Calculated properties

According to HSE06 on r2SCAN geometries, Si-site Ge impurity at the basal 30° Shockley partial dislocation with C core in hexagonal silicon carbide (space group No. 186) (4H polytype, Burgers vector 1/3⟨1-100⟩, line along ⟨11-20⟩, glide plane (0001), core structure: glide set, with its core atoms paired along the line, one defect per 12.3 Å of line) (remark: the same calculation in r2SCAN missed its lab check in Si) has a dislocation binding energy for a Fermi level 0.46 eV above the valence band maximum, positive if attractive of 0.26 eV and a dislocation binding energy for a Fermi level 2.39 eV above the valence band maximum, positive if attractive of 0.26 eV.